Compound, Space group, System, Theory, Remark, Result
Lu3O7Ta, P-1, -, r²SCAN, -, ε_∞ 4.32; ionic part of the relative permittivity 25.0; refractive index 2.08; birefringence Δn 0.067; optical reflectivity at photon energies below E_g 0.123; electronic polarizability α_e 17.5 Å³ per formula unit
La4N2Se3, C2/c, -, r²SCAN and r²SCAN+rVV10, -, ε_∞ 6.79; ionic part of the relative permittivity 12.2; refractive index 2.61; birefringence Δn 0.075; optical reflectivity at photon energies below E_g 0.198; electronic polarizability α_e 35.7 Å³ per formula unit
CaO6RuSrY, Pc, -, r²SCAN, -, calculated E_g 1.51 eV
CLaN2O2Y, P3m1, -, r²SCAN, signs depend on the cell's orientation, clamped-ion electro-optic coefficient r22 0.30 pm/V; clamped-ion electro-optic coefficient r51 0.14 pm/V; clamped-ion electro-optic coefficient r13 0.18 pm/V; clamped-ion electro-optic coefficient r33 0.28 pm/V
F3Y, Cmcm, electrons as charge carriers, r²SCAN with spin–orbit coupling, -, thermoelectric power at 600 K and a carrier density of 1e+18 cm⁻³ -650 μV/K; thermoelectric power at 600 K and a carrier density of 1e+19 cm⁻³ -452 μV/K; thermoelectric power at 600 K and a carrier density of 1e+20 cm⁻³ -260 μV/K; thermoelectric power at 600 K and a carrier density of 1e+21 cm⁻³ -111 μV/K
Ag2AsO6V, P-1, -, r²SCAN, without LO-TO splitting, highest optical phonon frequency at Γ 951 1/cm
Ga2Mg2S2Se3, P-3m1, T = 300 K, r²SCAN+rVV10, -, median mean free path of heat carriers 54 nm; median v_g (heat carriers) 2.3 km s⁻¹; κ-weighted median phonon relaxation time 22 ps
BaP10, Cmc2_1, electrons as charge carriers, HSE06 with spin–orbit coupling, -, peak relaxation-time-normalized power factor at 300 K 16 ×10¹⁰ W/(m K² s); peak relaxation-time-normalized power factor at 600 K 28 ×10¹⁰ W/(m K² s); peak relaxation-time-normalized power factor at 900 K 34 ×10¹⁰ W/(m K² s)